1. cerium chromium boride (CeCrB4) (space group Pbam): r2SCAN meta-GGA electrons per atom (filled shells, B 2p) 2.4, band centre from the Fermi level (filled shells, B 2p) -4.28 eV